Q: What does r²SCAN+rVV10 give for the reaction La-O + H2O → La-OH + H-O of one molecule with one La-O bond in amorphous-phase La₂Hf₂O₇ (reacting bond 2.5 Å, picked for a low product, attacked La CN(O) = 7, leaving O CN = 2 Hf + 1 La, angles to the bond 105°/108°) (remark: a learned potential made the glass; other bonds change too; the energy may include a settling of the glass)?
A: The zero-point correction to the energy of the molecule beside the bond before it reacts (relative to the free gas and the empty glass) is 0.13 eV.

Q: What does r²SCAN+rVV10 give for the reaction Si-N + H2 → Si-H + H-N of one molecule with one Si-N bond in amorphous hydrogenated silicon carbonitride (a-SiCN:H) containing 21 at.% hydrogen (Si₄₆N₃₂C₂₆H₂₈ model) (one site chosen for a low TS energy: bond length 1.87 Å, Si under attack bound to 3 N and 1 C, departing N bound to 3 Si at 108° and 133° from the bond) (remark: the glass is a bond-switching model; this glass's gap and easiest reactions may be those of defects)?
A: The zero-point correction to the energy of the molecule beside the bond before it reacts (relative to the free gas and the empty glass) is 0.20 eV, the zero-point correction to the transition-state energy (relative to the free gas and the empty glass) is 0.15 eV and the zero-point correction to the reaction energy (from the free gas and the empty glass) is 0.31 eV.